Computed values

Formula, Case, Functional, Remark, Result
Ru(0001) with a quarter monolayer of atomic oxygen adsorbed at hcp hollows in a (2×2) arrangement, "surface Ru atom (bonded to H and 9 Ru; 1.2 Å below the adsorbate-free surface's top heavy atom) beside the adsorbed product of the step ZnEt2 → ZnEt* + Et*, coverage 0.99 per nm²", r²SCAN+rVV10, the product may have lower forms, interatomic distance between bonded Ru and H atoms 2.06 angstrom; minimum bond distance r_min(Ru–Ru) 2.57 angstrom; longest Ru–Ru bond length 2.72 angstrom
bare (110) face of RuAl, "surface Ru atom (bonded to H, 6 Al and 4 Ru; 0.1 Å above the adsorbate-free surface's top heavy atom; one of 2 alike) beside intact adsorbed GaEt3, coverage 1.00 per nm²", r²SCAN+rVV10, "partly dissociated, with a bond stretched by over 18%; at best metastable, as a reacted form is lower", interatomic distance between bonded Ru and H atoms 2.02 angstrom; min. Ru-Al bond distance 2.56 angstrom; longest Ru-Al bond distance 2.61 angstrom; minimum bond distance r_min(Ru–Ru) 2.89 angstrom; longest Ru–Ru bond length 3.02 angstrom